Compound  Symmetry  Case  Functional  Remark  Result
VOsSb  F-43m  -  r2SCAN  -  computed E_gap 0.40 eV
Na₂HfO₃  C2/m, no. 12  -  r²SCAN+rVV10  -  min ω_opt(Γ) 99 cm^-1; maximum phonon frequency ω_max at Γ (with NAC) 643 cm^-1
CaGa₂Te₄  I422, no. 97  -  r²SCAN, of the electrons alone, at long wavelengths  -  optical refractive index 2.994; double refraction 0.491
TiTaRu₂  R3̄m, no. 166  -  linear response in r²SCAN  -  λ 0.89
tetragonal AgTaO₃  -  -  HSE06  -  computed E_gap 3.19 eV
KCaICl₂  Cmcm, no. 63  -  r²SCAN+rVV10  -  computed E_gap 4.21 eV
CsVNF₃  R3m, no. 160  -  r2SCAN  -  atomic volume 52.6 Å^3/atom
Pt5InP  P4/mmm  -  phonons alone in PBEsol, at 300 K  -  electronic mean free path ℓ at T = 300 K 22.3 nm
ThNiGeSi  Cmcm  wavelength: 633, thickness: 10  PBEsol, for the best-conducting or the mean polarisation  -  lowest plasmon energy for the most conductive or the average polarisation 15.99 eV
Ba2HfSnO6  I4/mmm  -  HSE06  -  E_form -2.87 eV/atom
Sr2PdH4  Pnma  temperature: 600, bands: hse06, doping: 21  r²SCAN's bands fitted to HSE06's (with spin-orbit coupling)  -  band gap (+) or band overlap (−) of the band structure used, in HSE06 with SOC 2.52 eV
PbSb  Fm-3m  -  r2SCAN  -  density 8.65 g cm⁻³; energy relative to the most stable decomposition products 84 meV/atom; atomisation energy per atom 2.65 eV/atom; electronic density of states at the Fermi level N(EF) 0.59 per eV per atom
Ta₂AuBe₂  Cmmm, no. 65  -  r2SCAN  -  E_form -0.22 eV/atom
Ca(ClO2)2  C2  -  r2SCAN  -  electronic part of the relative permittivity at the r²SCAN level 2.71
NaLi₂Br₃  Cc, no. 9  -  r2SCAN  without LO-TO splitting  highest phonon wavenumber at q = 0 (without LO–TO splitting) 352 cm^-1
CsInTe2  I4/mcm  -  r²SCAN+rVV10  -  net magnetic moment μ 0.00 μB/atom